Calculations on Y on Cd's site in Mg4CdTe5 in P3m1 with the study of a defect (r2SCAN+rVV10, against HSE06's band edges) yield a formation energy of the defect with the Fermi level at mid-gap, under growth conditions that favour it of 0.96 eV.

With the study of a defect (r2SCAN, against HSE06's band edges, with one trapped carrier's self-interaction removed), we obtain for the F_i defect in beta-Y2Si2O7 in #12 a formation energy of the defect with the Fermi level at mid-gap, under growth conditions that favour it of 0.40 eV and a mid-gap formation enthalpy ΔHf of the F interstitial (Δμ_F = 0 relative to the element) of -2.85 eV.

With the study of a defect (r2SCAN, against HSE06's band edges), we obtain for the Co_i defect in ScYO3 in #73 a formation energy of the defect with the Fermi level at mid-gap, under growth conditions that favour it of 2.16 eV and a midgap interstitial formation energy E_form relative to the elemental phase of 2.16 eV.

With the study of a defect (r2SCAN, against HSE06's band edges), we obtain for Mo on Lu's site in Lu2Mo3O12 in Pbcn a formation energy of the defect with the Fermi level at mid-gap, under growth conditions that favour it of 0.23 eV.

Calculations on the Pd_Al defect in AlBaBO4 in #8 with the study of a defect (r2SCAN, against HSE06's band edges) yield a formation energy of the defect with the Fermi level at mid-gap, under growth conditions that favour it of 2.37 eV.

With the study of a defect (r2SCAN, against HSE06's band edges), we obtain for the Li_Sc defect in IrSc3O6 in #148 a formation energy of the defect with the Fermi level at mid-gap, under growth conditions that favour it of -1.26 eV and an E_form (lowest-energy defect site, midgap EF, growth conditions favouring the defect) of -1.26 eV.

With the study of a defect (r2SCAN+rVV10, against HSE06's band edges), we obtain for the Fe_Si defect in CdI2-type SiS2 in #164 a formation energy of the defect with the Fermi level at mid-gap, under growth conditions that favour it of 0.48 eV.

With the study of a defect (r2SCAN+rVV10, against HSE06's band edges), we obtain for the B_Ge defect in Ge4SeS3 in #2 a formation energy of the defect with the Fermi level at mid-gap, under growth conditions that favour it of 1.39 eV.